gas-phase reaction BCl(NH2)2 → B(NH2)2 + Cl / PBE0-D3(BJ) (remark: not checked against measurements) / bond dissociation enthalpy at 298 K 509.2 kJ/mol / reaction entropy at 298 K and 1 bar 138 J/(mol K)
F-doped amorphous Ga-Zn-O (one F_O, Ga:Zn = 1:5), on a threefold O site with Ga (1.82, 1.84 Å) and Zn (1.98 Å) neighbors in the defect-free host, Fermi energy at the conduction band edge, with respect to ½F<sub>2</sub> and ½O<sub>2</sub> / HISS (remark: a learned potential made the glass; not checked against measurements; one site in one model; the ion has left its site, so it's more like an interstitial near a neutral vacancy) / formation energy (charge -1) -0.07 eV
Ge-doped rutile TiO<sub>2</sub> (2 Ge replacing Ti in 8 formula units), 1 SQS, zero stress, SG Cm, ideal rutile axes a ≤ b, single domain, 0 K, const. strain / r2SCAN+rVV10 with PBEsol's Born charges and ε∞ (remark: this method missed its lab check; functionals disagree on whether it's polar; undoped rutile TiO2 comes out much too soft) / permittivity between fields of ±1 MV/cm (along b) 154 / polarization induced by 1 MV/cm (along b, in the stiffer sense) 13.19 μC/cm² / energy density stored at 1 MV/cm (along b, in the stiffer sense) 5.30 J/cm³ / polarization induced by 1 MV/cm (along b, in the softer sense) 13.93 μC/cm² / energy density stored at 1 MV/cm (along b, in the softer sense) 5.37 J/cm³
the gas-phase dissociative ionization e⁻ + TiHF2 → TiHF⁺ + F + 2 e⁻ / PBE0-D3(BJ)//ωB97X-D3(BJ) (remark: not checked against measurements) / thermochemical threshold energy at 0 K 13.89 eV
monoclinic (P21/c) HfO2 with Zr on 25% of the cation sites, with the dopants filling adjacent cation planes in turn, normal to the polar phase's b axis, stress-free, Hf24Zr8O64 cell / PBEsol / mean static permittivity (at fixed strain) 18.8 / lowest principal static permittivity (at fixed strain) 15.4 / middle principal static permittivity (at fixed strain) 19.4 / highest principal static permittivity (at fixed strain) 21.6
cubic Pt (Fm-3m) / r2SCAN on rescaled PBEsol geometries (remark: not checked against measurements) / bulk ballistic conductance per area at 300 K (along [1-10]) 2.03 ×10¹⁵ S/m²
a regular Al-O bond near the interface of amorphous Al2O3 on amorphous InGaZn4O7, 2.9 Å into the amorphous Al2O3 from interface 1, total charge 0, reaction: Al-O + H2 → Al-H + H-O / RPBE (remark: one path at one site in one model; the reactants have a lower arrangement; not checked against measurements) / energy of the initial state relative to the neutral site alone and H2 in the gas 1.53 eV
4H-SiC, complex formed by the H interstitial and antisite C on the Si sublattice, 4H polytype, charge +1, Cs symmetry, atom: the defect's C, with 3 C and 1 H as neighbours / r2SCAN / single-atom (Einstein) wavenumber (stiffest axis, with all other atoms held) 812 cm-1 / single-atom (Einstein) wavenumber (middle axis, with all other atoms held) 807 cm-1 / single-atom (Einstein) wavenumber (softest axis, with all other atoms held) 658 cm-1
gas-phase dissociative electron attachment e⁻ + Mo(dmae) → Mo⁻ + dmae, dmae: 2-dimethylaminoethoxo / CCSD(T)//ωB97X-D3(BJ) (remark: not checked against measurements) / thermochemical threshold energy at 0 K 2.75 eV
Si<sub>36</sub>F<sub>8</sub>O<sub>68</sub> model of FSG (SiOF) containing 7 atom % F, over an ensemble of 5 cells of 112 atoms / r2SCAN+rVV10 (remark: the glass is a bond-switching model) / density 2.19 g/cm³
Si(CH<sub>3</sub>)<sub>3</sub>–OSiH<sub>3</sub> + HF (aqueous Si–O cleavage, low-k organosilicate cluster model), 1 M etchant, 3 more waters treated explicitly, associative channel / ωB97M-V/C-PCM//B3LYP-D4 (remark: this method missed its lab check; the change with temperature is unreliable) / log10 of the Eyring rate per bond in s⁻¹ (80 °C, 1 mol/L of etchant) -6.7
gaseous SiF(NHMe), name: fluoro(methylamido)silicon / ωB97M-V//ωB97X-D3(BJ) / Si 3s share of the orbital emptied by vertical ionization 44 % / Si 3p share of the orbital emptied by vertical ionization 31 % / F 2p share of the orbital emptied by vertical ionization 8 % / N 2p share of the orbital emptied by vertical ionization 7 % / root-mean-square radius of the orbital emptied by vertical ionization 1.6 Å
bare amorphous HfO2, HfCl4 adsorbed on a full inhibitor layer of (dimethylamino)trimethylsilane (bound by SiMe3(NMe2) → SiC3H9* + C2H6N*; 0.8 per nm²), 1.19 nm² cell / ωB97M-V//r2SCAN+rVV10 (remark: not checked against measurements; one patch of a glass that a learned potential made) / molecular adsorption energy (negative if bound) -3.45 eV
an isolated pair of neutral H and O atoms, lowest electronic state found, relative to the separate atoms / scalar-relativistic PBE0 (remark: not checked against measurements) / interaction energy (0.6 Å apart) 4.725 eV / interaction energy (0.7 Å apart) -0.926 eV / interaction energy (0.8 Å apart) -3.473 eV
reaction Ru(PhEt)(chd)(g) + 11 O2(g) → Ru(s) + C6H6(g) + 8 CO2(g) + 6 H2O(g), PhEt: ethylbenzene, chd: 1,3-cyclohexadiene / rev-vdW-DF2 (remark: this method missed its lab check, putting depositions too far uphill) / electronic reaction energy -45.98 eV / reaction free energy with each gas at 1 bar (200 °C) -47.70 eV / reaction free energy with each gas at 1 bar (300 °C) -48.10 eV / reaction free energy with each gas at 1 bar (400 °C) -48.51 eV
Li adatom on free-standing 1H-phase MoS<sub>2</sub> monolayer with three missing S columns about a single ring / RPBE on r2SCAN+rVV10 geometries (remark: the same calculation in r2SCAN+rVV10 missed its lab check) / binding energy (at its deepest site, against the free atom, positive if bound) 2.92 eV / energy relative to the free atom (at the transition state for passing through) -0.19 eV / energy relative to an adatom on the pristine sheet (at its deepest site) -1.51 eV / energy relative to an adatom on the pristine sheet (at the transition state for passing through) 1.22 eV